| Formula | Space group | Theory | Elastic stiffness C44 [GPa] | Elastic stiffness C55 [GPa] | Elastic stiffness C66 [GPa] |
|---|---|---|---|---|---|
| Fe2Ga | Pnma | DFT (r2SCAN) | 97.1 | 21.9 | 105 |